Simulation summary

When W3TaSe3Te5 [Pm, #6] is calculated with r2SCAN+D3(BJ), the mean distance between the tantalum site and the 8 closest atoms is 2.789 angstrom.